Computed values

Q: What does N12 give for tetragonal Na2SnBrI3 (I4mm) (at 1.5 GPa)?
A: The hole effective mass (harmonic mean over directions) is 0.111 m_e.

Task: estimate the r2SCAN result for cubic PbSiO3 (Pm-3m).
Answer: hole effective mass (harmonic mean over directions) 0.508 m_e